r2SCAN+rVV10 predicts that a free-standing (001) film of 6 cation layers cut from monoclinic (P21/c) ZrO2 (with 2 HCl taken up on each face per 27 Å² cell) (remark: not checked against measurements) has an avg. bond length of surface Cl (bound to 1 cation) of 2.55 angstrom, an average atoms-in-molecules (AIM) charge per surface Cl atom bonded to 1 cation of -0.68 e, an average surface M–Cl_2c bond length of 2.64 angstrom, an average Bader charge of 2-fold coordinated surface Cl of -0.66 e, an average surface M–O_3c bond length of 2.08 angstrom and an average Bader charge of 3-fold coordinated surface O of -1.29 e.
r2SCAN+rVV10 gives a vacuum-separated HfO2 (011) slab containing 8 cation planes and constructed from the non-centrosymmetric orthorhombic structure (space group Pca2_1) (c as the polar axis, uptake of 1 HCl per surface in a 37 Å² cell) (remark: not checked against measurements; it may have no barrier to the lower form; only metastable) a mean bond length of Cl bound to 1 cation (at the polarization's positive face) of 2.41 Å, a mean Bader charge of Cl bound to 1 cation (at the polarization's positive face) of -0.68 e, an average M–O_3c bond length on the positive polar face of 2.10 angstrom, an average net atomic charge (Bader) of oxygen with 3 cation neighbors at the polarization's positive face of -1.30 e, an avg. OH–cation bond length (CN 2, positive polar face) of 2.18 angstrom and an average Bader charge of OH coordinated to 2 cations on the positively polarized surface of -0.71 e.